Within rev-vdW-DF2, the surface reaction RhI* → Rh* + I* on the Al/Rh-terminated RhAl(110) surface is found to have a Rh-I distance in the transition state (breaking bond) of 3.54 Å, a magnitude of the transition state's imaginary frequency (rigid slab) of 29 cm-1, a net Bader charge on the adsorbate in the transition state of -1.35 e and a zero-point correction to the forward barrier of -0.01 eV.